r²SCAN+U predicts that MnNiTeO6 [P-421m] has a ρ_calc of 6.00 g cm⁻³, a decomposition energy (negative if stable) of 45 meV atom⁻¹ and a density of states at the Fermi level of 0.18 per eV per atom.

GGA-PBE predicts that CeTiO4 (cerium titanium oxide) [I41/amd] has a ρ_calc of 4.87 g cm⁻³, a decomposition energy (negative if stable) of 50 meV atom⁻¹ and an atomisation energy per atom of 6.88 eV atom⁻¹.

r²SCAN+U predicts that Ba4Mn2Nb2O11 (barium manganese niobium oxide) [C2/m] has a ρ_calc of 6.07 g cm⁻³ and a decomposition energy (negative if stable) of 36 meV atom⁻¹.

r²SCAN gives perovskite OsNaO3 a ρ_calc of 8.03 g cm⁻³ and an atomisation energy per atom of 4.98 eV atom⁻¹.